DFT results

bilayer of BiTeCl (Cl-Bi-Te from the bottom) on BiTeCl (Te-Bi-Cl from the bottom) in AbC BcA stacking, stacking written from the bottom layer up, anion sites capitalized by optB86b-vdW (remark: not checked against measurements) → interlayer shear phonon frequency with the layers treated as rigid 15.2 cm-1, rigid-layer breathing mode frequency 23.6 cm-1
a parallel bilayer of CdI2-type PbBr2 in AbC BcA stacking, sites lettered from the bottom, anions in capitals by optB86b-vdW (remark: not checked against measurements) → interlayer shear phonon frequency with the layers treated as rigid 12.6 cm-1, rigid-layer breathing mode frequency 22.3 cm-1